We ran RPBE on Ni at the Σ9 (114)[1-10] symmetric tilt grain boundary in fcc Cu (one solute atom per 1.08 nm²) (remark: the same calculation in r2SCAN missed its lab check) and found that its segregation energy at the preferred site with respect to the substitutional position in bulk Cu (negative = exothermic) is 0.00 eV.